Computed values

InAl4CuO8 (space group R3m, No. 160), on the lattice of CuAl4GaO8; r2SCAN+D3(BJ); calculated minimum direct energy gap 1.084 eV
Mg4ZnO5 (space group I4/mmm), +1.2% biaxial strain in the (001) plane; PBEsol; calculated minimum direct energy gap 3.522 eV